At the ωB97M-V//ωB97X-D3(BJ) level, gaseous In(C5Me5)Me2 (name: dimethyl(pentamethylcyclopentadienyl)indium) shows a weight of In-centered 5p orbitals in the rearranged anion's excess-electron orbital of 46 %, a weight of In-centered 5s orbitals in the rearranged anion's excess-electron orbital of 20 %, a weight of C-centered 2p orbitals in the rearranged anion's excess-electron orbital of 20 %, a weight of H-centered 1s orbitals in the rearranged anion's excess-electron orbital of 5 %, an added-electron MO fraction not in occupied free-atom subshells, rearranged anion of 5 % and a root-mean-square (RMS) radius of the attached electron's orbital in the structurally rearranged anion of 2.4 Å.